[AM05] Sn₄Ge₁₀SiC in Pm: density of electronic states g(E) within roughly 0.4 eV on either side of the Fermi level = 0.148 states/eV per atom